Calculated properties

Q: What does rev-vdW-DF2 give for the reaction MoCl* → Mo* + Cl* on Si-terminated Mo₃Si(110) precovered with 5.9 Si per nm² (slab cell with a surface area of 1.35 nm²) (remark: the surface itself rearranges)?
A: The Mo-Cl distance in the transition state (breaking bond) is 3.05 Å, the magnitude of the transition state's imaginary frequency (rigid slab) is 69 cm-1, the net Bader charge on the adsorbate in the transition state is -0.49 e and the zero-point correction to the forward barrier is 0.00 eV.